DFT results

| formula | space group | case | theory | result |
|---|---|---|---|---|
| TaMoS2Se2 | P3m1, No. 156 | - | PBE+D3(BJ) | lattice constant a 3.290 Å; lattice constant c 12.35 Å |
| RbLaO2 | R-3m, No. 166 | sulfur substituting for oxygen (S_O), 1/14 substitution | DFT-PBE | lattice constant a 3.794 Å; lattice constant c 20.16 Å; mean distance from the doped site to its 3 nearest neighbours 2.911 Å; change in volume per atom 3.929 % |
| Mo4Se3Te5 | Cm, No. 8 | - | rVV10 | lattice constant a 28.48 Å; lattice constant b 3.507 Å; lattice constant c 6.067 Å; β of the conventional cell 101.5 ° |
| W2Ag | Fmmm, No. 69 | - | DFT-r2SCAN | lattice constant a 3.192 Å; lattice constant b 4.390 Å; lattice constant c 13.99 Å; density 16.11 g/cm³; mean distance to the nearest neighbour 2.714 Å; shortest distance between two atoms 2.714 Å |